Computed values

According to DFT-r2SCAN, an In atom (bonded to 6 O; 3.69 Å from the defect) at interstitial H (charge -1; as H on metal; nearest metals Zn at 1.9 Å, In at 2.0 Å, Zn at 2.1 Å, Zn at 2.8 Å and In at 3.3 Å) in amorphous indium zinc oxide with an atomic In:Zn ratio of 2:1 (remark: such values missed their lab check, which had only other elements; a learned potential made the glass; usually not the lowest form at this charge) has a quadrupole coupling C_Q of ¹¹⁵In of -159 MHz and a field-gradient asymmetry η of 0.63.